Calculations on Na2HgSI in P4/mmm with PBEsol (remark: doubtful: it includes the strain energy of another functional's geometry) yield a Na<sub>3</sub>SI–Hg<sub>3</sub>SI mixing energy (Pm-3m endmembers as reference) of -67.42 meV per atom.